Calculated properties

GaP (F-43m) with C on 6.25% of the P sites (1.5×10²¹ cm⁻³), periodic array of neutral dopants, at the undoped r2SCAN lattice, site symmetry -43m / r2SCAN meta-GGA (remark: not checked against measurements) / mean nearest-neighbour distance of carbon: 2.043 Å / C off-centering distance: 0.00 Å / average first-nearest-neighbor (1NN) distance at the host site prior to substitution: 2.361 Å